Simulation summary

compound & symmetry & case & theory & theoretical excess of the least direct gap over the band gap with spin-orbit coupling [eV] \\
\hline
lead magnoniobate & Cmmm & gap: HSE06, wavelength: 589, thickness: 500 & HSE06 (with PBE's spin-orbit coupling added) & 0.14 \\